Calculated properties

- Fe0.69Si0.2B0.11 metallic glass: r2SCAN (remark: a learned potential made the glass) mass per unit volume 6.763 g/cm3, average coordination number 12.1, mean nearest-neighbour bond distance 2.500 Å, ΔE_f -0.0568 eV/atom
- a-Ta0.44Si0.37Hf0.19O2.22: r2SCAN+rVV10 (remark: a learned potential made the glass) mass per unit volume 5.893 g/cm3, Young's modulus 87.1 GPa, mean coordination of the cations 5.00, mean nearest-neighbour bond distance 1.872 Å, ΔE_f -3.10 eV/atom
- amorphous Si56Ba31Al13 oxide: r2SCAN+rVV10 (remark: a learned potential made the glass) mass per unit volume 3.556 g/cm3, Young's modulus 52.5 GPa, mean coordination of the cations 5.03, mean nearest-neighbour bond distance 2.169 Å, ΔE_f -3.15 eV/atom
- a-Si0.28Sr0.26Al0.23Zr0.23O1.625: r2SCAN+rVV10 (remark: a learned potential made the glass) mass per unit volume 3.795 g/cm3, Young's modulus 81.5 GPa, mean coordination of the cations 5.35, mean nearest-neighbour bond distance 2.128 Å, ΔE_f -3.31 eV/atom
- a-Ta0.31Y0.3Hf0.2Si0.19O2.005: r2SCAN+rVV10 (remark: a learned potential made the glass) mass per unit volume 6.410 g/cm3, Young's modulus 89.2 GPa, mean coordination of the cations 5.77, mean nearest-neighbour bond distance 2.074 Å, ΔE_f -3.40 eV/atom
- a-Ge0.34Te0.27Se0.39: r2SCAN+rVV10 (remark: a learned potential made the glass) mass per unit volume 4.697 g/cm3, Young's modulus 18.9 GPa, average coordination number 2.67, mean nearest-neighbour bond distance 2.490 Å, ΔE_f -0.0938 eV/atom
- amorphous alumina: r2SCAN+rVV10 (remark: a learned potential made the glass) mass per unit volume 3.172 g/cm3, Young's modulus 162 GPa, mean coordination of the cations 4.59, mean nearest-neighbour bond distance 1.809 Å, ΔE_f -3.23 eV/atom
- amorphous In80Zr12Hf8 oxide: r2SCAN+rVV10 (remark: a learned potential made the glass) mass per unit volume 6.916 g/cm3, Young's modulus 113 GPa, mean coordination of the cations 5.80, mean nearest-neighbour bond distance 2.153 Å, ΔE_f -2.21 eV/atom
- a-Al0.62Hf0.24Sc0.14O1.62: r2SCAN+rVV10 (remark: a learned potential made the glass) mass per unit volume 5.117 g/cm3, Young's modulus 145 GPa, mean coordination of the cations 5.14, mean nearest-neighbour bond distance 1.941 Å, ΔE_f -3.43 eV/atom
- a-Al0.5Si0.39La0.11O1.695: a learned potential density (d) 3.045 g/cm3, number density (ρ_N) 74.00 atoms/nm³, average cation CN 4.466
- a-Sn0.76Si0.14In0.1O1.95: r2SCAN+rVV10 (remark: a learned potential made the glass) mass per unit volume 5.994 g/cm3, Young's modulus 117 GPa, mean coordination of the cations 5.55, mean nearest-neighbour bond distance 2.032 Å, ΔE_f -1.90 eV/atom
- a-As0.21S0.79: r2SCAN+rVV10 (remark: a learned potential made the glass) mass per unit volume 2.524 g/cm3, Young's modulus 10.4 GPa, average coordination number 2.21, mean nearest-neighbour bond distance 2.184 Å, ΔE_f 0.00906 eV/atom
- amorphous Ge21In15Te64: r2SCAN+rVV10 (remark: a learned potential made the glass) mass per unit volume 5.648 g/cm3, Young's modulus 26.2 GPa, average coordination number 2.98, mean nearest-neighbour bond distance 2.785 Å, ΔE_f -0.0832 eV/atom
- a-La0.58Sr0.42O1.29: r2SCAN+rVV10 (remark: a learned potential made the glass) mass per unit volume 5.411 g/cm3, Young's modulus 58.5 GPa, mean coordination of the cations 5.68, mean nearest-neighbour bond distance 2.458 Å, ΔE_f -3.34 eV/atom
- a-As0.35Se0.34S0.31: r2SCAN+rVV10 (remark: a learned potential made the glass) mass per unit volume 3.791 g/cm3, Young's modulus 14.9 GPa, average coordination number 2.35, mean nearest-neighbour bond distance 2.345 Å, ΔE_f -0.0390 eV/atom
- a-Sn0.67Ga0.33O1.835: r2SCAN+rVV10 (remark: a learned potential made the glass) mass per unit volume 6.147 g/cm3, Young's modulus 121 GPa, mean coordination of the cations 5.51, mean nearest-neighbour bond distance 2.019 Å, ΔE_f -1.80 eV/atom